Task: estimate the r²SCAN+rVV10 result for rhombohedral Ba3Ag2 in R-3 (remark: the magnetic order is undecided).
Answer: largest atomic magnetic moment 0.04 μB, μ_0M_s 0.02 T and magnitude of the spin polarization at the Fermi level 9 %

Q: What does DFT-r2SCAN give for Mg2SeS in I-42d?
A: The shear elastic modulus is 19 GPa and the Young's modulus E is 52 GPa.

Q: What does r²SCAN+rVV10 give for the (010) surface of Li2Zn2InGa5As8 in Pmm2?
A: The specific surface energy is 0.8 J/m^2.

Task: estimate the linear response in r²SCAN result for trigonal Mg3B4O in P3m1.
Answer: electron-phonon coupling strength 0.79